DFT results

According to PBEsol on HSE06 geometries, a Ga(Al)-H(i) pair in w-AlN (charge 0, spin 1/2, about Cs symmetry) (remark: this charge is never the stable one) has a net spin on all the Al atoms of 0.10 electrons, a net spin on all the Ga atoms of 0.00 electrons, a net spin on all the H atoms of 0.49 electrons and a net spin on all the N atoms of 0.41 electrons. According to PBEsol on HSE06 geometries, a La(Al)-V(O) pair in alpha-Al2O3 (charge +1, spin 1/2, about C1 symmetry) has a net spin on all the Al atoms of 0.49 electrons, a net spin on all the La atoms of 0.22 electrons and a net spin on all the O atoms of 0.29 electrons. According to HSE06, an Al(Y)-Hf(Y) pair in cubic O3Y2 [Ia-3, #206] (charge 0, spin 1/2, on the Y site with 6 O at a mean 2.28 Å and the Y site with 6 O at a mean 2.28 Å, about C1 symmetry) has a net spin on all the Al atoms of 0.00 electrons, a net spin on all the Hf atoms of 0.00 electrons, a net spin on all the O atoms of 0.38 electrons and a net spin on all the Y atoms of 0.62 electrons. At the PBEsol on HSE06 geometries level, an Al(Si)-Be(Si) pair in 4H-CSi (4H polytype, charge 0, spin 1/2, on the hexagonal site of Si and the quasi-cubic site of Si, about Cs symmetry) (remark: the ground state is unsure; a mean over unlike nuclei or directions; may be spin-contaminated) shows a net spin on all the Al atoms of 0.00 electrons, a net spin on all the Be atoms of 0.05 electrons, a net spin on all the C atoms of 0.87 electrons and a net spin on all the Si atoms of 0.08 electrons. At the HSE06 level, an Al(In)-Zn(In) pair in bixbyite In2O3 [Ia-3, #206] (charge 0, spin 1/2, on the In site with 6 O at a mean 2.18 Å and the In site with 6 O at a mean 2.19 Å, about C1 symmetry) (remark: a lower, rearranged state exists) shows a net spin on all the Al atoms of -0.01 electrons, a net spin on all the In atoms of -0.02 electrons, a net spin on all the O atoms of 1.03 electrons and a net spin on all the Zn atoms of 0.00 electrons. According to DD-PBE0 on HSE06 geometries, an Al(Ge)-Si(Ge) pair in argutite (GeO2) (charge 0, spin 1/2, about Cs symmetry) has a net spin on all the Al atoms of -0.01 electrons, a net spin on all the Ge atoms of -0.01 electrons, a net spin on all the O atoms of 1.03 electrons and a net spin on all the Si atoms of -0.01 electrons. At the HSE06 level, an Al(Zr)-Ge(Zr) pair in baddeleyite (O2Zr) (charge 0, spin 1/2, about C1 symmetry) (remark: a lower, rearranged state exists) shows a net spin on all the Al atoms of -0.01 electrons, a net spin on all the Ge atoms of -0.01 electrons, a net spin on all the O atoms of 1.02 electrons and a net spin on all the Zr atoms of -0.01 electrons. At the DD-PBE0 on HSE06 geometries level, an Al(Zr)-Ga(Hf) pair in ordered Hf0.5Zr0.5O2 [Pc, #7] (polar orthorhombic phase, Hf and Zr in alternate (001) planes, charge -1, spin 1/2, about C1 symmetry) (remark: this charge is never the stable one) shows a net spin on all the Al atoms of -0.01 electrons, a net spin on all the Ga atoms of 0.00 electrons, a net spin on all the Hf atoms of 0.00 electrons, a net spin on all the O atoms of 1.02 electrons and a net spin on all the Zr atoms of -0.01 electrons. According to DD-PBE0 on HSE06 geometries, an Al(Ge)-N(Ge) pair in diamond-cubic Ge [Fd-3m, #227] (at the measured lattice, charge -1, spin 1/2, about Cs symmetry) (remark: this charge is never the stable one) has a net spin on all the Al atoms of 0.01 electrons, a net spin on all the Ge atoms of 0.86 electrons and a net spin on all the N atoms of 0.13 electrons. According to PBEsol on HSE06 geometries, an Al(Si)-La(Hf) pair in zircon-type HfO4Si (charge -1, spin 1/2, about C1 symmetry) has a net spin on all the Al atoms of -0.01 electrons, a net spin on all the Hf atoms of -0.01 electrons, a net spin on all the La atoms of 0.01 electrons, a net spin on all the O atoms of 1.01 electrons and a net spin on all the Si atoms of 0.00 electrons. At the r2SCAN on HSE06 geometries level, an Al(B)-B(N) pair in hexagonal BN (at the measured lattice, charge +3, spin 1/2, about Cs symmetry) shows a net spin on all the Al atoms of 0.11 electrons, a net spin on all the B atoms of 0.68 electrons and a net spin on all the N atoms of 0.21 electrons. At the r2SCAN on HSE06 geometries level, an Al(Mg)-V(Mg) pair in rock salt MgO (charge +1, spin 1, about C2v symmetry) shows a net spin on all the Al atoms of 0.00 electrons, a net spin on all the Mg atoms of -0.04 electrons and a net spin on all the O atoms of 2.04 electrons. At the DD-PBE0 on HSE06 geometries level, an Al(Si)-Al(Si) pair in sinoite (N2OSi2) (charge 0, spin 1, about C1 symmetry) shows a net spin on all the Al atoms of -0.01 electrons, a net spin on all the N atoms of 1.89 electrons, a net spin on all the O atoms of 0.11 electrons and a net spin on all the Si atoms of 0.00 electrons.